crystal; method; stretched Ir-H bond length in the TS geometry (bond breaking) [Å]; ν‡ (magnitude of the imaginary frequency, fixed slab) [1/cm]; net atomic Bader charges summed over the adsorbate in the transition state [e]; change in forward activation energy on including zero-point energy [eV]
IrH(PF3)3(a) → Ir(PF3)3(a) + H(a) on IrAl(110)-Al/Ir; rev-vdW-DF2; 2.28; 412; -1.04; -0.03